compound  theory  remark  E(substitutional B) − E(most stable B state there) [eV]  relative energy of interstitial B, referenced to the most stable B state there [eV]
grain boundary diffusion of B in bcc Mo along the Σ3(112)[1-10] symmetric tilt boundary  DFT-r2SCAN  this method missed its lab check  1.09  0.00